DFT results

KTl3I4 (Cmmm, orthorhombic)
functional: r2SCAN meta-GGA
remark: without LO-TO splitting
highest zone-center phonon: 108 cm-1

Au2CdSiS4 (I-42m, tetragonal)
functional: DFT (PBEsol)
remark: without LO-TO splitting
highest zone-center phonon: 472 cm-1

InAl2C (P63/mmc, hexagonal)
functional: DFT (PBEsol)
remark: without LO-TO splitting
highest zone-center phonon: 572 cm-1

Na2LiMnH6 (P-3m1)
functional: DFT-LDA
remark: without LO-TO splitting
highest zone-center phonon: 1691 cm-1

Hf2Zr2NbN5 (R-3m, rhombohedral)
functional: PET-OMat-S (machine-learned potential)
remark: without LO-TO splitting
highest zone-center phonon: 531 cm-1

LiScZr2O6 (R3)
functional: DFT (PBEsol)
remark: without LO-TO splitting
highest zone-center phonon: 738 cm-1

AgCu2TiSe4 (I-42m, tetragonal)
functional: SevenNet-l3i5 (machine-learned potential)
remark: without LO-TO splitting
highest zone-center phonon: 298 cm-1

In4Al3Sb4As3 (Imm2, orthorhombic)
functional: PET-OMat-S (machine-learned potential)
remark: without LO-TO splitting
highest zone-center phonon: 324 cm-1

ScHOSe (Cmc21, orthorhombic)
functional: MACE-MPA-0+D3(BJ) (machine-learned potential)
remark: without LO-TO splitting
highest zone-center phonon: 2111 cm-1

Sr4La4Sb3As (Amm2)
functional: MACE-MPA-0 (machine-learned potential)
remark: without LO-TO splitting
highest zone-center phonon: 118 cm-1

CsGeBiBr6 (P312)
functional: DFT (PBEsol)
remark: without LO-TO splitting
highest zone-center phonon: 176 cm-1

Ir4Co4Si3Ge (Pm, monoclinic)
functional: PET-OMat-S (machine-learned potential)
remark: without LO-TO splitting
highest zone-center phonon: 391 cm-1

Ni3FePt4 (P4/mmm, tetragonal)
functional: PET-OMat-S (machine-learned potential)
remark: without LO-TO splitting
highest zone-center phonon: 244 cm-1

Hf3Cu (P4/mmm, tetragonal)
functional: DFT (PBEsol)
remark: without LO-TO splitting
highest zone-center phonon: 161 cm-1

Ac2S2Te (P-3m1, trigonal)
functional: r2SCAN meta-GGA
remark: without LO-TO splitting
highest zone-center phonon: 241 cm-1

C4H12P10S8 (P-1, triclinic), at a pressure of 1 GPa
functional: rVV10
remark: without LO-TO splitting
highest zone-center phonon: 2610 cm-1

C12H4I4O2S4 (P-1, triclinic), at a pressure of 3 GPa
functional: r2SCAN+D3(BJ)
remark: without LO-TO splitting
highest zone-center phonon: 3250 cm-1

C8H8Fe2N8O4S2 (P-1, triclinic)
functional: HSE06+D3(BJ)
remark: doubtful: a label or description may not fit the structure that was computed; without LO-TO splitting
highest zone-center phonon: 3245 cm-1

ZrSi4C5 (P3m1)
functional: PET-MAD-S 1.6 (machine-learned potential)
remark: without LO-TO splitting
highest zone-center phonon: 895 cm-1

Pd9InPb2 (P-3m1, trigonal)
functional: PET-OMat-S (machine-learned potential)
remark: without LO-TO splitting
highest zone-center phonon: 175 cm-1

Mn2Co3Au3 (Pmmm, orthorhombic)
functional: HSE06 hybrid DFT
remark: doubtful: it relaxed to a cell whose proportions differ from the given one's by over 8%; without LO-TO splitting
highest zone-center phonon: 221 cm-1

WMo2S5Te (P3m1, trigonal)
functional: r2SCAN+D3(BJ)
remark: without LO-TO splitting
highest zone-center phonon: 464 cm-1

BaLaTi2N5 (P4/mmm, tetragonal)
functional: SevenNet-l3i5 (machine-learned potential)
remark: without LO-TO splitting
highest zone-center phonon: 731 cm-1

La2Cu4GeSb3 (P-4m2)
functional: DFT (PBEsol)
remark: without LO-TO splitting
highest zone-center phonon: 219 cm-1

CuSiPS (R3m, rhombohedral)
functional: DFT (PBEsol)
remark: without LO-TO splitting
highest zone-center phonon: 545 cm-1

CTe2 (Cmce, orthorhombic)
functional: DFT-LDA
remark: doubtful: it relaxed to a cell whose proportions differ from the given one's by over 8%; without LO-TO splitting
highest zone-center phonon: 1004 cm-1

GdNdO2 (R-3m, rhombohedral)
functional: SevenNet-0 (machine-learned potential)
remark: without LO-TO splitting
highest zone-center phonon: 371 cm-1

Al2TeSe (P63mc, hexagonal)
functional: PET-MAD-S 1.6+D3(BJ) (machine-learned potential)
remark: without LO-TO splitting
highest zone-center phonon: 440 cm-1

FeCo2Pt5Ni2 (P2/m, monoclinic)
functional: DFT (PBEsol)
remark: without LO-TO splitting
highest zone-center phonon: 257 cm-1

HfTa (Pm-3m), -1.5% biaxial strain in the (001) plane
functional: r2SCAN meta-GGA
remark: without LO-TO splitting
highest zone-center phonon: 141 cm-1

CSe2 (Pnma, orthorhombic)
functional: HSE06+D3
remark: without LO-TO splitting
highest zone-center phonon: 1332 cm-1

Ru2RhAl (P4/mmm, tetragonal)
functional: DFT (PBEsol)
remark: without LO-TO splitting
highest zone-center phonon: 308 cm-1